Simulation summary

NaCsPH (space group P3m1), at 3 GPa; DFT (PBEsol); calculated energy gap 1.4 eV
Cd4SeTe3 (space group P3m1); DD-r²SCANH; calculated energy gap 1.5 eV